First-principles data

## Li2AuBi (space group F-43m)
r²SCAN+rVV10 results
shear modulus: 15 GPa
Young's modulus: 41 GPa